Calculated properties

compound & symmetry & system & method & remark & result \\
\hline
reaction Ti(CH3CH(CH3)O)4* → Ti(CH3CH(CH3)O)3(CH3C(CH3)O)* + H* on Si-terminated C54-TiSi2(111) precovered with 3.3 N(CH3)2 per nm² & - & 1.82 nm² cell & rev-vdW-DF2 & this method missed its lab check on clean surfaces' barriers; it binds differently on the clean surface & change in transition-state energy from the clean surface, with both energies relative to the gas 1.68 eV \\
reaction Ni(iPr-amd)2* → Ni(iPr-amd)* + iPr-amd* on Ni/Si-terminated NiSi(111) precovered with 3.9 CH3 per nm² & - & 1.54 nm² cell, iPr-amd: N,N'-diisopropylacetamidinate & harmonic transition-state theory on rev-vdW-DF2 & this method missed its lab check on clean surfaces' barriers; an adsorbed state may be short-lived; the surface itself rearranges; the layer rearranges into a higher form than its reference, and a lower one may exist; a lower path may have been missed; may be too fast, as any rise to the separated fragments isn't counted & log10 of the forward rate constant in s⁻¹ at 200 °C 4.1; log10 of the forward rate constant in s⁻¹ at 300 °C 4.7; log10 of the forward rate constant in s⁻¹ at 400 °C 5.1 \\
the aqueous cleavage of the Al-N bond of AlF2(H2O)-NHAl(OH)2(H2O) (a cluster model of AlN) by HF & - & 3 further explicit waters, etchant at 1 mol/L, a path on which the metal first binds the new group & ωB97M-V/C-PCM//B3LYP-D4 & this method missed its lab check; the change with temperature is unreliable; the metal has fewer neighbors than in many solids, so may react far more easily than its film; the metal may hold too few waters; ωB97M-V's barriers on metals are below measured ones; forms with a further bridge, which can be much lower, were left out & per-bond log10 TST rate (rate in s⁻¹) for 1 M etchant at T = 80 °C 7.2 \\
amorphous indium gallium oxide with an atomic In:Ga ratio of 1:5 & - & Ga atom (bonded to 3 O and 1 H; to 4 O without the defect; 1.75 Å from the defect) at an O vacancy holding one H (charge +1; as H on metal; the missing O was bonded to 3 Ga; nearest metals Ga at 1.9 Å, Ga at 2.2 Å, Ga at 2.5 Å, Ga at 3.4 Å and Ga at 3.4 Å) & r²SCAN & such values missed their lab check; a learned potential made the glass; includes a lasting rearrangement of the glass & nuclear quadrupole coupling constant C_Q of ⁷¹Ga 24.1 MHz; electric field gradient asymmetry parameter 0.58 \\
heavily Si-doped γ-InSe (R3m), [Si] = 5.3×10²⁰ cm⁻³ (3.12% of In sites) & - & bulk layered crystal, periodic array of neutral dopants, site beside 3 Se and 1 In (in its layer's upper half, along z), at the undoped r2SCAN+rVV10 lattice, site symmetry 3m, no spin-orbit coupling & LAK on r2SCAN+rVV10 geometries & the same calculation in HSE06 missed its lab check; another form is close in energy, and other methods may prefer it & calculated shift in band-gap energy when the undoped host is given as many electrons, balanced by a uniform positive background charge 0.000 eV \\
amorphous In-Ga oxide (In:Ga = 3:1) & - & In atom (bonded to 6 O; 3.14 Å from the defect) at interstitial H (charge -1; as H on metal; nearest metals In at 1.8 Å, In at 1.9 Å, Ga at 2.8 Å, In at 3.1 Å and In at 3.4 Å) & HSE06 on r2SCAN geometries & such values missed their lab check, which had only other elements; a learned potential made the glass; usually not the lowest form at this charge & ¹¹⁵In C_Q -128 MHz \\
SiH3N(CH3)2 adsorbed on Si-terminated PtSi(011) (axes b < a < c) precovered with 3.8 CH2CHCH2 per nm² & - & 1.58 nm² cell & RPBE//rev-vdW-DF2 & the same calculation in rev-vdW-DF2 missed its lab check on clean surfaces & binding energy to the surface (negative if bound) 0.26 eV \\
LiF(100) facet & - & ligand transfer F* + ZrCl4 → Cl* + ZrFCl3, which hands Cl to a top Li atom (originally bonded to 5 F), 1.18 nm² cell & RPBE//r2SCAN+rVV10 & not checked against measurements & energy of the deepest minimum found relative to the separated reactants 0.23 eV; ΔE$_{r}$ from the lowest-energy bound state found to the separated products -0.03 eV \\
Cu (fcc) sigma-7 (321)[$\bar{1}$11] symmetric tilt grain boundary with In solute & - & substituting on the most open Cu site, one solute atom per 0.96 nm² & r²SCAN & this method missed its lab check & solute binding energy relative to a substitutional site in bulk Cu, negative if bound -0.77 eV \\
monoclinic HfO$_{2}$ & P2$_{1}$/c & complex formed by substitutional N on the O site and substitutional N on the O site, on the O site with 3 Hf neighbours at a mean 2.08 Å and the O site with 3 Hf neighbours at a mean 2.08 Å, net spin 0 μB at charge 0 and 1 μB at charge -1, in a metastable form at charge -1 & DD-r2SCAN & it has rearranged away from the named sites; one charge is never the lowest (negative U) & mass-weighted displacement ΔQ between charge states 0 and -1 3.90 amu^½ Å; largest shift in atomic position between the relaxed 0 and -1 charge states 0.30 Å \\
amorphous 1:1:4 indium-gallium-zinc oxide & - & Zn atom (bonded to 3 O and 1 H; to 4 O without the defect; 1.43 Å from the defect) at an O vacancy holding one H (charge -1; as H on metal; the missing O was bonded to 1 Ga and 2 Zn; nearest metals Zn at 1.4 Å, Ga at 1.8 Å, Zn at 2.0 Å, Zn at 3.4 Å and In at 3.6 Å) & HSE06 on r2SCAN geometries & such values missed their lab check; a learned potential made the glass; it may ionize in a larger cell; metals trap two of the electrons, and in HSE06 such forms are almost never as stable as charge +1 & ⁶⁷Zn quadrupole coupling C_Q (eQV_zz/h) 27.3 MHz \\
polar orthorhombic Hf$_{0.5}$Zr$_{0.5}$O$_{2}$ with Ce substituting for 12.5% of the cations & - & clamped to the polar phase's (001) plane at +2% biaxial strain, in its own lowest orientation, one quasi-random Hf14Zr14Ce4O64 cell & DFT-LDA & not checked against measurements & total energy relative to the ferroelectric orthorhombic (Pca2_1) film -11.5 meV per formula unit \\
amorphous In-Ga-Zn oxide (In:Ga:Zn = 2:1:1) & - & 16 O atoms (those within 4 Å of the defect) at an O vacancy with one H 2.6 Å away (charge -1; as H on metal; the missing O was bonded to 1 In, 1 Ga and 2 Zn; the metals nearest to the vacant site are Ga at 1.6 Å, In at 1.7 Å, Zn at 2.2 Å, Zn at 2.3 Å and Zn at 3.6 Å) & r²SCAN & not checked against measurements; a learned potential made the glass; metals trap two of the electrons, and in HSE06 such forms are almost never as stable as charge +1; without the cell's charged background, about 0.2 eV higher per unit of positive charge & average defect-induced change in the initial-state O 1s binding energy of the same atoms -0.09 eV \\
gaseous In(hfac) & - & name: (hexafluoroacetylacetonato)indium & G0W0@ωB97X-D3(BJ)//ωB97X-D3(BJ) & not checked against measurements & ionisation energy of occupied level 14, counted from the highest, degenerate levels grouped 17.0 eV; ionisation energy of occupied level 15, counted from the highest, degenerate levels grouped 18.3 eV; ionisation energy of occupied level 16, counted from the highest, degenerate levels grouped 18.5 eV; ionisation energy of occupied level 17, counted from the highest, degenerate levels grouped 20.4 eV; ionisation energy of occupied level 18, counted from the highest, degenerate levels grouped 21.0 eV; ionisation energy of occupied level 19, counted from the highest, degenerate levels grouped 22.0 eV \\
HfZrO4 & Pc & interstitial N, net spin 0 μB at charge +1 and 1 μB at charge 0 & DD-r2SCAN & a lower electronic state was found; one vibration describes it poorly; such values missed their lab check & Huang–Rhys factor in charge state +1, starting from the geometry of charge state 0 27; effective vibrational quantum ħΩ at charge +1 along the generalized coordinate Q between charge states +1 and 0 63 meV; effective vibrational quantum ħΩ at charge 0 along the generalized coordinate Q between charge states +1 and 0 35 meV \\
Ru(acac)2(CO)$_{2}$(ads) → Ru(acac)2(CO)(ads) + CO(ads) on B-precovered Ru(0001) (23.9 B/nm²) & - & 1.59 nm² cell, acac: acetylacetonate & rev-vdW-DF2 & this method missed its lab check on clean surfaces' barriers; the barrier may be too high, as the path starts above the reactants' lowest state; the saddle has no imaginary mode on a rigid slab; the surface itself rearranges; the search may have missed a lower arrangement of the layer & energy of the activated complex relative to the reactant in the gas phase -0.86 eV; change in transition-state energy from the clean surface, with both energies relative to the gas 1.92 eV \\
second intermediate in the aqueous cleavage of the Si-Si bond of Si(OH)3-Si(SiH3)(GeH3)2 (a cluster model of SiGe) by F⁻ & - & 3 further explicit waters, etchant at 1 mol/L, associative path; at this point: with the bond broken and a new group on the center & B3LYP-D4/C-PCM & - & length of the Si–Si bond to the leaving group 4.054 Å; Si–F bond distance (new bond) 1.614 Å; angle subtended at the central atom by the added group and the leaving group 153 degrees \\
reaction SiH* → H* + Si* on Si/Ti-terminated Ti5Si3(0001) & - & - & rev-vdW-DF2 & this method missed its lab check; the program warned about an electronic state; the barrier may be too low, as DFT didn't follow the whole path & barrier height from the adsorbed reactant to the transition state 0.25 eV \\
low-density a-InGaZnO$_{4}$ model with ρ = 5.53 g·cm⁻³ & - & hydroxyl's O at interstitial H (charge +1) & LAK on r2SCAN geometries & such values missed their lab check; a learned potential made the glass; some sites aren't minima in HSE06; some sites include a lasting rearrangement of the glass & unsigned ¹⁷O QCC (C_Q), avg. of 37 sites 6.15 MHz; smallest absolute ¹⁷O NQCC (C_Q) of 37 oxygen sites 3.49 MHz; greatest magnitude of C_Q = e²qQ/h for ¹⁷O among 37 sites 7.70 MHz; standard deviation (1σ) of the magnitude of the ¹⁷O quadrupolar coupling constant C_Q over 37 sites 0.91 MHz; mean absolute nuclear quadrupole coupling constant C_Q of oxygen-17 across the 7 sites bonded to 1 gallium and 2 zinc neighbours 6.28 MHz; mean magnitude of the nuclear quadrupole coupling constant C_Q of ¹⁷O over the 6 sites bonded to 2 In 6.49 MHz \\
amorphous In-Ga-Zn oxide (In:Ga:Zn = 2:3:1) & - & O atom (neighbours Ga at 1.81 Å (which has 4 O), Ga at 1.85 Å (3 O), In at 2.24 Å (6 O); 3.26 Å from the defect) at an O vacancy (charge 0; the missing O was bonded to 1 In and 2 Ga; nearest metals Ga at 1.7 Å, Ga at 1.8 Å, In at 2.6 Å, In at 3.2 Å and Zn at 3.5 Å) & r²SCAN & not checked against measurements; a learned potential made the glass; with the core hole its sign may differ & O 1s XPS binding energy shift (initial-state approximation) referenced to the mean of all O sites in the defect-free film -0.29 eV; ΔE$_{B}$(O 1s, initial state) with respect to the same site in the defect-free cell -0.25 eV \\
cubic SrTiO$_{3}$ (Pm-3m) with Zr/(Zr+Ti) = 12.5% (2.1×10²¹ cm⁻³) & - & periodic array of neutral dopants, at the undoped r2SCAN lattice, no spin-orbit coupling & TASK on r2SCAN geometries & not checked against measurements; forms that distort the whole host were lower & no. of free carriers per dopant (host conduction or valence band) 0.00 \\
GaP & - & complex formed by H in an interstitial position and substitutional Cd on the Ga site, charge -1, spin 1/2, about C3v symmetry, nucleus: P with 3 Ga at 2.32 to 2.33 Å and 1 Cd at 2.50 Å, 5.6 Å from the atom with the most spin, mean of 3 alike & HSE & this charge is never the stable one; the isotropic part lacks core polarization & ³¹P A-tensor principal component of least magnitude 44.4 MHz; intermediate-magnitude principal value of the ³¹P hyperfine tensor 45.2 MHz; strongest principal phosphorus-31 hyperfine coupling 57.1 MHz \\
AlN & - & substitutional Cr on the Al site, net spin 4 μB at charge -1 and 5 μB at charge -2 & r2SCAN + one-dimensional multiphonon theory with HSE06 coupling & such values missed their lab check badly, and real capture can be far faster & electron capture cross-section σ$_{n}$ at 300 K via direct multiphonon emission, defect charge q = -1 before capture 4.6e-18 cm² \\
luzonite Ga3AlAs4 & P-43m & interstitial Si, an ordered alloy & G0W0@r2SCAN + r2SCAN relaxation energies & a charge may not be stable; a lower state may be missing; not converged with the cell's size; not checked against measurements & (0/2-) level relative to the valence band maximum 1.71 eV \\